Simulation summary

Formula, Space group, Case, Method, Remark, Calculated energy gap [eV]
orthorhombic ZrICl2, Pmmn, -, DFT-HSE06, -, 1.0
NaSmTiO4, P4/nmm, -, DFT-HSE06, 4f levels left out, 4.3
LuBiO2Te, Cmcm, -, DFT-HSE06, -, 0.8
tetragonal KAgSe, P4/nmm, -, DFT-PBE, -, 0.5
cubic BaVO3, -, -, DFT-r2SCAN, -, 0.0
cubic Sr2AlSbO6, Fm-3m, -, r2SCANh, -, 4.2
K2AgAuO4, Immm, -, DFT-HSE06, -, 2.5
tetragonal K2PtBr4, P4/mmm, -, HSE06+D3, -, 2.8
Ca2MgWO6, R3, -, DFT-HSE06, -, 4.9
trigonal Rb2LiAlH6, P-3m1, -, DFT-HSE06, -, 3.5
tetragonal YTiGe, P4/nmm, nonmagnetic calculation, DFT-r2SCAN, -, 0.0
MgBeH4, Cmcm, -, r2SCANh, -, 4.2